First-principles data

| formula | symmetry | case | theory | result |
|---|---|---|---|---|
| Ba6SnO8 | Fm-3m | - | WC | lowest optical phonon at the zone centre (negative if imaginary) 26.27 cm⁻¹ |
| FeNi3S4 | P-43m | - | PET-OMat-S (machine-learned potential) | lowest optical phonon at the zone centre (negative if imaginary) 108.0 cm⁻¹ |
| SnZnSe2 | P4/mmm | - | PBEsol | lowest optical phonon at the zone centre (negative if imaginary) -54.43 cm⁻¹ |
| Sc3In3WO12 | R3 | - | CHGNet 0.3.0+D3(BJ) (machine-learned potential) | lowest optical phonon at the zone centre (negative if imaginary) 91.28 cm⁻¹ |
| Sc2CoAl | P4/mmm | - | r2SCAN | lowest optical phonon at the zone centre (negative if imaginary) 154.6 cm⁻¹ |
| CaF2-type nickel disilicide | - | - | PBEsol | lowest optical phonon at the zone centre (negative if imaginary) 310.0 cm⁻¹ |
| Ni4VSi3 | Cmm2 | - | MACE-MPA-0 (machine-learned potential) | lowest optical phonon at the zone centre (negative if imaginary) 29.06 cm⁻¹ |
| Cu2HgGeSe2Te2 | C2 | - | MACE-MPA-0 (machine-learned potential) | lowest optical phonon at the zone centre (negative if imaginary) 34.61 cm⁻¹ |
| Ba4N2HCl | R-3m | - | PET-OMAD-S (machine-learned potential) | lowest optical phonon at the zone centre (negative if imaginary) 25.61 cm⁻¹ |
| Sc4MgZnGa2 | P4/mmm | - | SevenNet-0 (machine-learned potential) | lowest optical phonon at the zone centre (negative if imaginary) 52.80 cm⁻¹ |
| TiRuPd2Si5 | P3m1 | - | PET-OMat-S (machine-learned potential) | lowest optical phonon at the zone centre (negative if imaginary) 65.46 cm⁻¹ |
| Ca2MgCu2 | Immm | - | r2SCAN | lowest optical phonon at the zone centre (negative if imaginary) 105.1 cm⁻¹ |
| TiV4Cr | F-43m | - | PET-OMat-S (machine-learned potential) | lowest optical phonon at the zone centre (negative if imaginary) 157.1 cm⁻¹ |
| Au2CuSbS4 | I-42m | - | PET-MAD-S 1.6 (machine-learned potential) | lowest optical phonon at the zone centre (negative if imaginary) -39.99 cm⁻¹ |
| Pt8GaGe2 | Immm | - | PET-OMat-S (machine-learned potential) | lowest optical phonon at the zone centre (negative if imaginary) 42.49 cm⁻¹ |
| LaRhTl4Si2 | P4/mmm | - | HSE06 | lowest optical phonon at the zone centre (negative if imaginary) 31.53 cm⁻¹ |
| Ti8Ru3Ag | P4/mmm | - | PBEsol | lowest optical phonon at the zone centre (negative if imaginary) 56.17 cm⁻¹ |
| weberite-type La3NbO7 | Pnma | - | PBEsol | lowest optical phonon at the zone centre (negative if imaginary) 29.99 cm⁻¹; mean electronic relative permittivity 5.037; long-wavelength refractive index (mean over directions) 2.244 |
| C6H4ClNO2 | P1 | at 4 gigapascals | PET-OMat-S+D3(BJ) (machine-learned potential) | lowest optical phonon at the zone centre (negative if imaginary) 74.10 cm⁻¹ |
| Sr3Zn3SeTeS4 | C2 | - | PET-MAD-S 1.6 (machine-learned potential) | lowest optical phonon at the zone centre (negative if imaginary) 54.35 cm⁻¹ |
| MnFe2Ni | P4/mmm | - | MACE-MPA-0 (machine-learned potential) | lowest optical phonon at the zone centre (negative if imaginary) 126.2 cm⁻¹ |
| Zn3HgS3Se | Amm2 | - | Stillinger-Weber (force field) | lowest optical phonon at the zone centre (negative if imaginary) 66.19 cm⁻¹ |
| ScGaWO6 | P-31c | - | PET-OMat-S+D3(BJ) (machine-learned potential) | lowest optical phonon at the zone centre (negative if imaginary) 90.16 cm⁻¹ |
| C4Te6 | P21/c | - | PET-OMAD-S+D3(BJ) (machine-learned potential) | lowest optical phonon at the zone centre (negative if imaginary) 30.80 cm⁻¹ |